Simulation summary

r²SCAN run on perovskite ErLaO3 finished: √⟨u²⟩ per Cartesian component for La at 0 K = 0.035 Å, √⟨u²⟩ per Cartesian component for Er at 0 K = 0.029 Å, √⟨u²⟩ per Cartesian component for O at 0 K = 0.061 Å
r2SCAN and HSE06 run on AlNiS7Sm3 in P63, #173 finished: static dielectric constant = 14.6